DFT results

cubic cobalt aluminide (Pm-3m), tensile axis ∥ [221], all other σ_ij = 0 by r2SCAN (remark: run without spin, though a magnetic state lies lower at the highest stress) => interatomic distance of the most elongated Co-Al neighbor pair at 0% strain in tension 2.442 Å, interatomic distance of the most elongated Co-Al neighbor pair at 1% strain in tension 2.464 Å, interatomic distance of the most elongated Co-Al neighbor pair at 2.5% strain in tension 2.497 Å, interatomic distance of the most elongated Co-Al neighbor pair at 5% strain in tension 2.553 Å, interatomic distance of the most elongated Co-Al neighbor pair at 7.5% strain in tension 2.611 Å, interatomic distance of the most elongated Co-Al neighbor pair at 10% strain in tension 2.669 Å